## Co5MoCr2 in Cmmm, no. 65
LDA results
mean density of states in a window of roughly ±0.4 eV centred on EF: 1.336 states/eV per atom